NiAl (CsCl prototype), Σ3 (112)[1-10] symmetric tilt grain boundary, Ta on Ni site, 1 solute atom per 0.80 nm² | GGA-PBEsol (remark: not checked against measurements) | segregation energy from a substitutional site in bulk NiAl (negative if bound) (most stable site) -0.89 eV